Calculated properties

At the DFT (LDA) level, Mg4Zn3O7 [#139] (remark: doubtful: it includes the strain energy of another functional's geometry) shows a formation energy of -2.52 eV per atom.
At the DFT-r2SCAN level, ordered PbSnS0.5Te1.25Se0.25 [#10] shows a formation energy of -0.43 eV per atom.
According to DFT (LDA), AuNiSb [F-43m] (remark: doubtful: it includes the strain energy of another functional's geometry) has a formation energy of -0.11 eV per atom.
According to PET-OMat-S (machine-learned potential), TiNb3Mo4 [#47] has a formation energy of -0.08 eV per atom.